ordered In0.25Ga0.75As (Pmm2), -0.5% biaxial strain in the (010) plane; DFT-PBEsol; volume 23.8 Å³/atom
Sr4SiGeO8 (F222); PET-OMat-S (machine-learned potential); volume 16.1 Å³/atom